Calculated properties

DD-PBE0 on r2SCAN geometries predicts that Zn_i in amorphous GeO2 (charge q = +2, E_F − E_VBM = E_g/2, mean of the per-cell minimum-energy sites) (remark: not checked against measurements; a learned potential made the glass) has a solution energy referenced to the isolated Zn atom of -3.04 eV.

r2SCAN on r2SCAN+rVV10 geometries predicts that a surface O atom (bonded to H and 2 Ti; 1.1 Å below the adsorbate-free surface's top heavy atom) beside intact adsorbed ClF3 on hydroxylated (001) surface of anatase TiO2 with 4.7 terminal OH groups per nm² (θ = 0.78 nm⁻²) (remark: the real surface's full reconstruction is left out; partly dissociated, with a bond stretched by over 18%) has an O Bader charge (ground state) of -1.25 e and a q_Bader(O) with the core hole (hole charge included) of -0.96 e.

r2SCAN ΔSCF on r2SCAN+rVV10 geometries gives a surface Ti atom (bonded to 8 Si, and to Cl of the adsorbate; 0.1 Å above the adsorbate-free surface's top heavy atom; one of 3 alike) beside reacted InCl3 (split into In (on Si) and 3 × Cl (on Ti)) on TiSi2(001) (Strukturbericht C54, clean surface) (θ = 0.64 nm⁻²) (remark: its lab check passed, but had no case like this; the thin slab distorts; the surface is metastable, as it has a lower form; its calibration, in a metal, may not carry over; other products may be lower) a Ti 2p3/2 core-level binding energy relative to E_F (calibrated against one experimental peak) of 454.24 eV.

HISS predicts that a defect pair of Al replacing Si and a N vacancy in beta-silicon nitride (N site, CN = 3 (Si), d_avg = 1.73 Å, M = 0 μB (q = +2), 1 μB (q = +1)) (remark: one charge is never the lowest (negative U); from an extrapolated curve; such barriers missed their lab check, and real ones can be far lower) has a classical electron capture barrier at charge +2 from the configuration coordinate diagram of 0.82 eV.